Computed values

Compound & Case & Functional & Remark & Defect level (+5/+3) above E_V of a-In₂O₃ [eV] \\
\hline
vacant O site with 2 N occupying 2 adjacent O sites, near the amorphous HfO₂/amorphous In₂O₃ interface & 0.0 Å into the a-HfO₂ from interface 1 & DFT-r2SCAN & one site in one model; one charge is only metastable; involves a charge at which two N have bonded as N2 or its anion; the defect moves or rebonds away from this site; includes a wider rearrangement of the stack; an unsure charge correction; its depth differs with its charge; the same calculation in HSE06 missed its lab check & 1.25 \\